First-principles data

When rhombohedral TlScSe2 (#166) is calculated with r2SCAN+rVV10, the ΔEf is -1.46 eV per atom.
We ran r²SCAN on cubic NbVF6 (#225) and found that its V/N is 16.2 A^3/atom.
We ran PBE on KZn4SbP2 (R-3m) and found that its mass density is 4.42 g/cm³, its E_compound − E_competing phases is 27 meV per atom, its energy of cohesion is 2.13 eV per atom and its density of states at the Fermi level is 0.146 per eV per atom.
We ran r²SCAN on tetragonal RaRuPdSb2 (#129) and found that its shear elastic modulus is 22 GPa and its modulus of elasticity in tension is 57 GPa.